First-principles data

Within r2SCAN meta-GGA, N-doped tetragonal (P42/nmc) Hf0.5Zr0.5O2 with N on 3.12% of anion sites and charge-compensating O vacancies on 1.56% of O sites (stress-free, one quasi-random Hf16Zr16O61N2 cell) (remark: not checked against measurements) is found to have a pseudocubic short-axis length of 5.082 angstrom, an intermediate axis length of the pseudocubic unit cell of 5.089 angstrom and a longest pseudocubic lattice parameter of 5.192 angstrom.
Within r2SCAN+rVV10, t-phase HfO2 (P42/nmc) with 6.25 cation % Y filled layer by layer into adjacent cation planes stacked along [010] of the polar phase and compensating vacancies at 1.56% of the O positions (stress-free, Hf30Y2O63 cell) (remark: the tetragonal cell is distorted, and is tetragonal only on average) is found to have a pseudocubic short-axis length of 5.075 angstrom, an intermediate axis length of the pseudocubic unit cell of 5.081 angstrom and a longest pseudocubic lattice parameter of 5.161 angstrom.
vacancy-compensated Sm-doped HfO2 (monoclinic, P21/c) with 6.25% Sm on cation sites and 1.56% vacancies on O sites (stress-free, one quasi-random Hf30Sm2O63 cell) was studied in r2SCAN+rVV10 (remark: not checked against measurements), where its pseudocubic short-axis length equals 5.140 angstrom, its intermediate axis length of the pseudocubic unit cell equals 5.194 angstrom and its longest pseudocubic lattice parameter equals 5.304 angstrom.
vacancy-compensated Ca-doped Hf0.5Zr0.5O2 (monoclinic, P21/c) with 3.12% Ca on cation sites and 1.56% vacancies on O sites (clamped to the polar phase's (001) plane at -1% biaxial strain, in its own lowest orientation, one quasi-random Zr16Hf15CaO63 cell) was studied in r2SCAN meta-GGA (remark: not checked against measurements), where its pseudocubic short-axis length equals 5.005 angstrom, its intermediate axis length of the pseudocubic unit cell equals 5.216 angstrom and its longest pseudocubic lattice parameter equals 5.351 angstrom.
Within r2SCAN+rVV10, vacancy-compensated Mg-doped HfO2 (monoclinic, P21/c) with 3.12% Mg on cation sites and 1.56% vacancies on O sites (clamped to the polar phase's (001) plane at +1% biaxial strain, in its own lowest orientation, one quasi-random Hf31MgO63 cell) (remark: not checked against measurements) is found to have a pseudocubic short-axis length of 5.065 angstrom, an intermediate axis length of the pseudocubic unit cell of 5.212 angstrom and a longest pseudocubic lattice parameter of 5.275 angstrom.
Hf0.5Zr0.5O2 in the tetragonal P42/nmc structure with Sc replacing 6.25% of the cations, charge-balanced by vacancies on 1.56% of the O sites (clamped to the polar phase's (001) plane at -1% biaxial strain, in its own lowest orientation, one quasi-random Hf15Zr15Sc2O63 cell) was studied in r2SCAN+rVV10 (remark: not checked against measurements), where its pseudocubic short-axis length equals 4.990 angstrom, its intermediate axis length of the pseudocubic unit cell equals 5.079 angstrom and its longest pseudocubic lattice parameter equals 5.189 angstrom.
nonpolar o-Hf0.5Zr0.5O2 (Pbcn) with a cation-site Ge fraction of 3.12% and uncompensated vacancies on 1.56% of the O sites (stress-free, one quasi-random Zr16Hf15GeO63 cell) was studied in r2SCAN meta-GGA (remark: not checked against measurements), where its pseudocubic short-axis length equals 4.952 angstrom, its intermediate axis length of the pseudocubic unit cell equals 5.231 angstrom and its longest pseudocubic lattice parameter equals 5.717 angstrom.
polar orthorhombic (Pca21) ZrO2 with Ti on 6.25% of the cation sites (clamped to the polar phase's (111) plane at +1% biaxial strain, in its own lowest orientation, one quasi-random Zr30Ti2O64 cell) was studied in r2SCAN+rVV10 (remark: not checked against measurements), where its pseudocubic short-axis length equals 5.056 angstrom, its intermediate axis length of the pseudocubic unit cell equals 5.080 angstrom and its longest pseudocubic lattice parameter equals 5.298 angstrom.
Within DFT-LDA, vacancy-compensated Al-doped ZrO2 (monoclinic, P21/c) with 18.8% Al on cation sites and 4.69% vacancies on O sites (stress-free, one quasi-random Zr26Al6O61 cell) (remark: not checked against measurements) is found to have a pseudocubic short-axis length of 5.017 angstrom, an intermediate axis length of the pseudocubic unit cell of 5.088 angstrom and a longest pseudocubic lattice parameter of 5.187 angstrom.
Hf0.5Zr0.5O2, tetragonal, S.G. P42/nmc (clamped to the polar phase's (101) plane at +2% biaxial strain, in its own lowest orientation, one quasi-random Hf16Zr16O64 cell) was studied in DFT-LDA (remark: not checked against measurements; the tetragonal cell is distorted, and is tetragonal only on average), where its pseudocubic short-axis length equals 5.018 angstrom, its intermediate axis length of the pseudocubic unit cell equals 5.097 angstrom and its longest pseudocubic lattice parameter equals 5.127 angstrom.
Within DFT (PBEsol), polar Pca2₁ HfO2 containing Ba on 3.12% of cation sites together with compensating O-site vacancies on 1.56% of O sites (clamped to the polar phase's (001) plane at -2% biaxial strain, in its own lowest orientation, one quasi-random Hf31BaO63 cell) (remark: not checked against measurements) is found to have a pseudocubic short-axis length of 4.920 angstrom, an intermediate axis length of the pseudocubic unit cell of 5.144 angstrom and a longest pseudocubic lattice parameter of 5.267 angstrom.
Within r2SCAN+rVV10, tetragonal (P42/nmc) ZrO2 with Tb on 6.25% of the cation sites and compensating vacancies on 1.56% of the O sites (stress-free, one quasi-random Zr30Tb2O63 cell) (remark: not checked against measurements) is found to have a pseudocubic short-axis length of 5.100 angstrom, an intermediate axis length of the pseudocubic unit cell of 5.108 angstrom and a longest pseudocubic lattice parameter of 5.185 angstrom.
antipolar orthorhombic (Pbca) ZrO2 doped with 6.25 cat.% Al, charge-compensated by oxygen vacancies on 1.56% of the O sites (clamped to the polar phase's (111) plane at +3% biaxial strain, in its own lowest orientation, one quasi-random Zr30Al2O63 cell) was studied in DFT-LDA (remark: not checked against measurements), where its pseudocubic short-axis length equals 5.054 angstrom, its intermediate axis length of the pseudocubic unit cell equals 5.074 angstrom and its longest pseudocubic lattice parameter equals 5.251 angstrom.
Within DFT-LDA, vacancy-compensated Ca-doped ZrO2 (monoclinic, P21/c) with 3.12% Ca on cation sites and 1.56% vacancies on O sites (clamped to the polar phase's (111) plane at +2% biaxial strain, in its own lowest orientation, one quasi-random Zr31CaO63 cell) (remark: not checked against measurements) is found to have a pseudocubic short-axis length of 4.933 angstrom, an intermediate axis length of the pseudocubic unit cell of 5.081 angstrom and a longest pseudocubic lattice parameter of 5.304 angstrom.
vacancy-compensated Y-doped ZrO2 (monoclinic, P21/c) with 6.25% Y on cation sites and 1.56% vacancies on O sites (clamped to the polar phase's (111) plane at +1% biaxial strain, in its own lowest orientation, one quasi-random Zr30Y2O63 cell) was studied in r2SCAN+rVV10 (remark: not checked against measurements), where its pseudocubic short-axis length equals 4.985 angstrom, its intermediate axis length of the pseudocubic unit cell equals 5.124 angstrom and its longest pseudocubic lattice parameter equals 5.323 angstrom.
Within r2SCAN+rVV10, ZrO2 in the tetragonal P42/nmc structure with Lu replacing 6.25% of the cations, charge-balanced by vacancies on 1.56% of the O sites (stress-free, one quasi-random Zr30Lu2O63 cell) (remark: not checked against measurements) is found to have a pseudocubic short-axis length of 5.091 angstrom, an intermediate axis length of the pseudocubic unit cell of 5.095 angstrom and a longest pseudocubic lattice parameter of 5.177 angstrom.